Calculated properties

One impact of a neutral 50 eV Ar atom on α-quartz SiO2(0001) with 9.7 geminal silanols per nm² (incident along the normal, aimed at a point 0.1 Å from the highest Si atom, on a line that passes 1.36 Å from O at the top and 1.42 Å from O 0.2 Å below the top, slab at 0 K) was studied in PBEsol on r2SCAN geometries (remark: not checked against measurements; one trajectory, not a mean), where its ΔE from the pre-impact slab and free projectile to the relaxed slab and everything that left it, at rest equals 3.88 eV.
Within r2SCAN+rVV10 on r2SCAN geometries, one impact of a neutral 25 eV Br atom on bare silicon (100) with p(2×2) dimer buckling (normally incident on a substrate at 0 K, aimed 0.1 Å off the outermost silicon atom, along a line 0.10 Å from top-layer silicon and 1.82 Å from silicon 1.4 Å beneath the top) (remark: not checked against measurements; not converged with the k-mesh; one trajectory, not a mean) is found to have a ΔE_lasting = E(relaxed slab with Br) + E(whatever left it, at rest) − E(untouched slab) − E(free Br) of 2.06 eV.
Within RPBE on r2SCAN geometries, one impact of a neutral 35 eV Ar atom on GaN(0001) covered with ¾ Cl per top-layer Ga (normal incidence, impact parameter 1.42 Å to Cl (1.8 Å above the top) and 0.16 Å to Ga (0.1 Å below the top), slab at 0 K) (remark: not checked against measurements; one trajectory, not a mean) is found to have a ΔE from the pre-impact slab and free projectile to the relaxed slab and everything that left it, at rest of 2.56 eV.
Within PBEsol on r2SCAN geometries, one impact of a neutral 25 eV Ar atom on bare amorphous Al2O3 (incident along the normal, aimed at a point 0.1 Å from the highest atom, which is O, on a line that passes 0.10 Å from O at the top and 1.49 Å from Al 0.5 Å below the top, slab at 0 K) (remark: not checked against measurements; one trajectory, not a mean; a learned potential made the glass) is found to have a ΔE from the pre-impact slab and free projectile to the relaxed slab and everything that left it, at rest of 0.34 eV.